Simulation summary

Ca2Pt3Zn (space group R-3m, #166) was studied in r2SCAN, where its imaginary part of the interband dielectric function at 0.5 eV equals 35, its imaginary part of the interband dielectric function at 0.75 eV equals 66, its imaginary part of the interband dielectric function at 1 eV equals 34, its imaginary part of the interband dielectric function at 1.25 eV equals 30, its imaginary part of the interband dielectric function at 1.5 eV equals 22 and its imaginary part of the interband dielectric function at 2 eV equals 18. ScPdPtGa (space group F-43m) was studied in r2SCAN, where its volume equals 16 Å³/atom. Within r2SCAN, Ti5Ta4Nb2 (space group P-1, #2) is found to have a mean Ti Bader volume of 14.2 Å^3, a mean Ta Bader volume of 20.9 Å^3 and a mean Nb Bader volume of 20.1 Å^3. Within r2SCAN, La8Ir3Au3N (space group R-3m, #166) is found to have an average partial charge on lanthanum by Bader partitioning of 1.46 e, an average partial charge on iridium by Bader partitioning of -1.92 e, an average partial charge on gold by Bader partitioning of -1.38 e and an average partial charge on nitrogen by Bader partitioning of -1.80 e.